Calculated properties

transition-state theory on ωB97M-V//r2SCAN+rVV10 predicts that the reaction O-[C4H12NSi]* + MoCp2H2 → O-MoH(C5H5)2* + [C4H12NSi]H (MoCp2H2 = bis(cyclopentadienyl)dihydridomolybdenum) at a full inhibitor layer of bis(dimethylamino)dimethylsilane (bound by SiMe2(NMe2)2 + H* → SiC4H12N* + C2H7N; 2.1 per nm²), less one molecule per cell, on amorphous SiO2 with 4.1 OH per nm² (1.45 nm² cell, gas at 10 Pa) (remark: not checked against measurements; an unconfirmed saddle; one patch of a glass that a learned potential made; the reference layer relaxed to a lower form; the slab has a lower form; with estimated vibrations) has a log10 k_fwd (k_fwd in s⁻¹, adsorbed reactant) at 250 °C of -17.1.